Calculated properties

DFT (r2SCAN) run on HfN in Fm-3m, #225, fully relaxed (110)[1-10] shear deformation (remark: not checked against measurements; in r2SCAN an instability sets in before the peak) finished: γ_eng at τ_peak = 16.2 %
DFT (r2SCAN) run on amorphous oxide of Ga and Zn in the atomic ratio 5:1, O atom (bonded to 3 Ga; to 3 Ga and 1 Zn without the defect; 2.77 Å from the defect) at an O vacancy with one H 3.9 Å away (charge +1; as H on metal; the missing O was bonded to 3 Ga; the metals nearest to the vacant site are Ga at 1.8 Å, Ga at 2.1 Å, Ga at 2.4 Å, Ga at 2.9 Å and Ga at 3.2 Å) (remark: not checked against measurements; a learned potential made the glass; without the cell's charged background, about 0.2 eV higher per unit of positive charge; with the core hole its sign may differ) finished: O 1s binding energy shift without final-state effects, relative to the O average in the defect-free film = 0.51 eV, defect-induced initial-state shift in the O 1s binding energy of the same atom = 0.43 eV
DD-PBE0 on HSE06 geometries run on beta-Ga₂O₃ in C2/m, #12, Zr_{Ga}-Li_{Ga}, charge 0, spin 1/2, on the Ga site with 4 O at a mean 1.84 Å and the Ga site with 6 O at a mean 2.00 Å, about C1 symmetry, nucleus: Ga with 4 O at 1.83 to 1.86 Å, 3.29 Å from the atom with the most spin finished: ⁶⁹Ga quadrupole coupling constant = 16.8 MHz, ∫(ρ↑ − ρ↓) dV over the atom's Voronoi cell = -0.002 electrons
rev-vdW-DF2 run on molecular solid W(C₅H4C(CH3)3)2H₂, molecular crystal, P-1 symmetry, primitive-cell Z = 2, hypothetical structure with the Mo analogue as template finished: lowest optical phonon frequency at q = 0 = 27 cm⁻¹